First-principles data

Formula, Space group, Case, Functional, Remark, Result
KO4S, "P-1, no. 2", "neutral missing O atom (site 3 of 4), supercell size: 24 atoms, reference: pure elements", hybrid DFT (HSE06), doubtful: it relaxed to a cell whose proportions differ from the given one's by over 8%, formation energy 2.51 eV
B20 NiSi, -, "(001) surface plane, 4.5 Å slab", PET-OMat-S (machine-learned potential), -, surface energy 0.93 J/m2
BaEu2NiO5, Immm, "Rb substituting for Ba, 1 in 4", DFT (PBEsol), -, density of states within about 0.4 eV of the Fermi level 1.551 states/eV per atom; spin polarisation near the Fermi level 91.72 %; net spin moment of the cell 52.6 μB; largest spin moment on one atom 6.209 μB
Zn3Zr2, "Fdd2, no. 43", "(100) surface plane, 6.9 Å slab", HSE12s, -, work function 3.63 eV